First-principles data

Cd2MgIr4Si [Amm2] by MACE-MPA-0 (machine-learned potential) (remark: doubtful: it relaxed to a cell whose proportions differ from the given one's by over 8%) => volume 15.5 Å³/atom